Calculated properties

A (010)-oriented surface of Co₂Pd₁₄S₇ in Fmm2 was studied in DFT (PBEsol), where its E_surf equals 1.09 J m⁻².

Within r2SCAN meta-GGA, a (0001)-oriented surface of HfNbMn₃Fe in P6₃mc is found to have an E_surf of 2.33 J m⁻².

The (110) surface of KNdF4 in Pnma was studied in r2SCAN meta-GGA, where its E_surf equals 0.61 J m⁻².

Within r2SCAN meta-GGA, the (10-10) surface of Mo9Mn3C4 in P63/mmc is found to have an E_surf of 2.39 J m⁻².

Within r2SCAN meta-GGA, a (001)-oriented surface of MgAu in P4₂/mmc is found to have an E_surf of 0.96 J m⁻².

Within r2SCAN meta-GGA, the (100) surface of CuAsTe in Pnma is found to have an E_surf of 0.35 J m⁻².

The (111) surface of Mg3Co2Ru in Fd-3m was studied in r2SCAN meta-GGA, where its E_surf equals 1.23 J m⁻².

Within r2SCAN meta-GGA, the (102) surface of Ni2Pd3 in P4/mmm is found to have an E_surf of 1.83 J m⁻².

A (10-11)-oriented surface of HfTiFe₃Ga in R3m was studied in r2SCAN meta-GGA, where its E_surf equals 2.25 J m⁻².

Within r2SCAN meta-GGA, the (101) surface of Cs2PbZnO4 in I-4 (remark: may be polar) is found to have an E_surf of 0.47 J m⁻².

A (01-13)-oriented surface of LiAg₂Cl₃ in P-3m1 was studied in r2SCAN meta-GGA, where its E_surf equals 0.25 J m⁻².

A (211)-oriented surface of Tl₂RaGeTe₄ in P-42₁c was studied in r2SCAN meta-GGA, where its E_surf equals 0.28 J m⁻².

Within r2SCAN meta-GGA, a (11-20)-oriented surface of Mg₂SiO₄ (dimagnesium silicate) in P-3m1 is found to have an E_surf of 1.62 J m⁻².

Within r2SCAN+U, a (001)-oriented surface of Sr₈Ti₅Tc₃O₂₄ in Pmmm (remark: may be polar) is found to have an E_surf of 1.30 J m⁻².

Within r2SCAN meta-GGA, a (010)-oriented surface of Sr₂RuO₅ in Pnma (remark: may be polar) is found to have an E_surf of 0.73 J m⁻².

Within r2SCAN meta-GGA, the (20-21) surface of Ta5CN4 in P-6m2 is found to have an E_surf of 3.03 J m⁻².

The (100) surface of LiHgIn3Bi4 in P-43m was studied in r2SCAN+rVV10, where its E_surf equals 0.48 J m⁻².

A (201)-oriented surface of BaBiAs₂ in C2/m was studied in r2SCAN meta-GGA, where its E_surf equals 0.42 J m⁻².

A (061)-oriented surface of YCoSi₂ in Cmcm (NM calculation) was studied in r2SCAN meta-GGA, where its E_surf equals 1.68 J m⁻².

Within r2SCAN meta-GGA, the (11-1) surface of SiPN3 in Cc (remark: may be polar) is found to have an E_surf of 2.01 J m⁻².

Within r2SCAN+rVV10, the (11-1) surface of Bi2Mg9Te6 in C2 is found to have an E_surf of 0.39 J m⁻².

Within r2SCAN meta-GGA, the (112) surface of Ba4Mn2TaSbO11F in I41md is found to have an E_surf of 0.90 J m⁻².

Within r2SCAN meta-GGA, the (0001) surface of VCo3Pd2 in P-62m is found to have an E_surf of 1.93 J m⁻².

A (100)-oriented surface of Na₂SrGe in Fm-3m was studied in r2SCAN meta-GGA, where its E_surf equals 0.28 J m⁻².

Within r2SCAN meta-GGA, a (103)-oriented surface of Li₁₅Mn₄O(PO₄)₃P₄ in P2 (remark: perhaps lowered by a distortion) is found to have an E_surf of 0.82 J m⁻².

A (103)-oriented surface of Co₂Rh in Pnma was studied in r2SCAN meta-GGA, where its E_surf equals 2.16 J m⁻².

Within r2SCAN meta-GGA, the (103) surface of CaNi2Si2 in I4/mmm (no spin) is found to have an E_surf of 1.28 J m⁻².

A (111)-oriented surface of TiW in Fd-3m was studied in r2SCAN+rVV10, where its E_surf equals 2.89 J m⁻².

Within r2SCAN meta-GGA, a (01-12)-oriented surface of GeV₂S₄ in P-3m1 (remark: may be polar) is found to have an E_surf of 0.66 J m⁻².

Within r2SCAN meta-GGA, a (110)-oriented surface of Sc₆Rh₈Ir₈Ge₇ in Fm-3m is found to have an E_surf of 1.76 J m⁻².

The (001) surface of FeBeSi in Pnma (no spin) was studied in r2SCAN meta-GGA, where its E_surf equals 2.23 J m⁻².

A (111)-oriented surface of HfVPd₆ in Fm-3m was studied in r2SCAN meta-GGA, where its E_surf equals 1.77 J m⁻².